Calculated properties

| Crystal | System | Theory | Remark | Result |
|---|---|---|---|---|
| bilayer of WSSe (S-W-Se from the bottom) in AbA BaB stacking | stacking listed bottom to top, anions in uppercase | optB86b-vdW | not checked against measurements | valence band maximum relative to the vacuum above -4.537 eV; conduction band minimum relative to the vacuum above -3.495 eV |
| a 5-layer stack of WSe2 in AbA BcB CaC BcB AbA stacking | sites lettered from the bottom, anions in capitals | optB86b-vdW | not checked against measurements | valence band maximum relative to the vacuum above -4.980 eV; conduction band minimum relative to the vacuum above -3.899 eV |
| MoSe2/WSe2/MoSe2 sandwich structure in the AbA/BcB/CaC configuration (bottom/middle/top) | site order bottom to top, uppercase = anion, coherently strained layers | r2SCAN+rVV10 | not checked against measurements | valence band maximum relative to the vacuum above (at Γ) -5.241 eV; share of the valence band maximum on layer 1 from the bottom 14 %; share of the valence band maximum on layer 2 from the bottom 64 %; share of the valence band maximum on layer 3 from the bottom 22 %; conduction band minimum relative to the vacuum above (at K) -4.096 eV; share of the conduction band minimum on layer 1 from the bottom 100 % |
| a parallel bilayer of ZrS2 on H-MoTe2 in AbA CaB stacking | sites lettered from the bottom, anions in capitals, strained to a common lattice | LDA | not checked against measurements; rough, as the gap is nearly or fully closed | valence band maximum relative to the vacuum above -5.616 eV; conduction band minimum relative to the vacuum above -5.714 eV |
| trilayer MoS2/MoS2/WS2 (AbA/CaC/AbA, bottom layer first) | site order bottom to top, uppercase = anion, coherently strained layers | r2SCAN+rVV10 | not checked against measurements | valence band maximum relative to the vacuum above (at Γ) -5.544 eV; share of the valence band maximum on layer 1 from the bottom 14 %; share of the valence band maximum on layer 2 from the bottom 49 %; share of the valence band maximum on layer 3 from the bottom 36 %; conduction band minimum relative to the vacuum above (at K) -4.413 eV; share of the conduction band minimum on layer 1 from the bottom 0.00 % |
| 4L-MoS2 in the AbA-BcB-CbC-BcB configuration | stacking listed bottom to top, anions in uppercase | LDA | not checked against measurements | valence band maximum relative to the vacuum above -5.472 eV; conduction band minimum relative to the vacuum above -4.613 eV |
| a 5-layer stack of BN in Ab Bc Ca Ab Ba stacking | sites lettered from the bottom, anions in capitals | optB86b-vdW | not checked against measurements | valence band maximum relative to the vacuum above -5.572 eV; conduction band minimum relative to the vacuum above -1.704 eV |
| single layer of SnS-type GeS | zigzag lattice constant changed by -2%, armchair unchanged, internal coordinates relaxed from a polar input structure | HSE06 on r2SCAN+rVV10 geometries | not checked against measurements | valence band maximum relative to the vacuum above (at Γ) -5.546 eV; conduction band minimum relative to the vacuum above (at 0.78 of the way from Γ to Y) -3.219 eV |